{"compound": "Zr5Rh2In4", "space_group": "Pbam", "system": "geometry optimized at the r²SCAN level, axis convention c < a < b", "method": "r²SCAN + SOC + Boltzmann transport with a constant mean free path", "remark": "the same calculation in r2SCAN missed its lab check; so anisotropic that a polycrystal's value can lie far from the mean", "ordinary low-field Hall coefficient RH for B ∥ a at 295 K (negative for electrons) [×10⁻¹⁰ m³/C]": -12.5, "ordinary Hall coefficient R0 at 295 K in a weak field parallel to b (negative for electron-like carriers) [×10⁻¹⁰ m³/C]": -6.98, "normal Hall coefficient at 295 K in a weak magnetic field parallel to c (negative for n-type conduction) [×10⁻¹⁰ m³/C]": -80.7, "ordinary RH at 295 K (low-field limit, directional average, negative if electron-like) [×10⁻¹⁰ m³/C]": -33.4}
{"compound": "AuTlSb", "space_group": "Pna21", "system": "geometry optimized at the r²SCAN level, axis convention c < a < b", "method": "HSE06 + Boltzmann transport with a constant relaxation time", "remark": "the same calculation in r2SCAN missed its lab check on Hall coefficients for a constant mean free path; without dispersion, so weakly bound layers or chains may lie too far apart; so anisotropic that a polycrystal's value can lie far from the mean", "ordinary low-field Hall coefficient RH for B ∥ a at 295 K (negative for electrons) [×10⁻¹⁰ m³/C]": 31.9, "ordinary Hall coefficient R0 at 295 K in a weak field parallel to b (negative for electron-like carriers) [×10⁻¹⁰ m³/C]": 23.4, "normal Hall coefficient at 295 K in a weak magnetic field parallel to c (negative for n-type conduction) [×10⁻¹⁰ m³/C]": 23.7, "ordinary RH at 295 K (low-field limit, directional average, negative if electron-like) [×10⁻¹⁰ m³/C]": 26.3}
{"compound": "SrPtSb", "space_group": "P-6m2", "system": "r2SCAN structure", "method": "LAK + Boltzmann transport with a constant mean free path", "remark": "the same calculation in r2SCAN missed its lab check; without dispersion, so weakly bound layers or chains may lie too far apart; so anisotropic that a polycrystal's value can lie far from the mean", "ordinary low-field Hall coefficient RH for B ∥ a at 295 K (negative for electrons) [×10⁻¹⁰ m³/C]": 3.40, "normal Hall coefficient at 295 K in a weak magnetic field parallel to c (negative for n-type conduction) [×10⁻¹⁰ m³/C]": 4.46, "ordinary RH at 295 K (low-field limit, directional average, negative if electron-like) [×10⁻¹⁰ m³/C]": 3.76}
{"compound": "L12 Zr3Al", "system": "DFT-r2SCAN optimised crystal structure", "method": "r²SCAN + Boltzmann transport with a constant relaxation time", "remark": "this method missed its lab check on Hall coefficients for a constant mean free path; the mean Hall coefficient's sign depends on the scattering that is assumed", "low-field Hall coefficient R0 at T = 295 K [×10⁻¹⁰ m³/C]": 2.05}